formula & symmetry & functional & volume [Å³ per atom] \\
\hline
AlCd2LiTe4 & I-42m, #121 & HSE06+D3 & 30.6 \\
CrMn11Se12 & C2/m, #12 & HSE06 hybrid DFT & 20.2 \\
IrCo2Cu3O6 & C2/m, #12 & r2SCAN meta-GGA & 10.6 \\
Pt4RhFe4B & P1, #1 & r2SCAN meta-GGA & 13.3 \\